crystal, symmetry, theory, remark, ΔE_mix vs. P6̄m2 BN and P6̄m2 AlN [meV atom⁻¹]
Al₅BN₆, P6̄2m, r²SCAN+rVV10, doubtful: the cell and its end members may not have kept one structure, 135.3